- alpha-cristobalite SiO$_{2}$ (101) surface carrying 4.9 × 10¹⁴ single silanols/cm², band of the rock of CH3 bonded to C (mixed with the skeletal bend at CH bonded to two C and O; the 5th highest in wavenumber of 5 such; 2 modes per cell) at the reacting site after the step O-H* + Hf(OiPr)4 → O-Hf(OiPr)3* + iPrOH, lateral cell size 1.6 nm²: r2SCAN+rVV10 (remark: such values missed their lab check in r2SCAN+rVV10; the product may have lower forms; less sure, as it couples to atoms that were held) ν̃_harm of the band's lowest-wavenumber component 412 cm⁻¹, harmonic vibrational frequency of the band's highest mode 418 cm⁻¹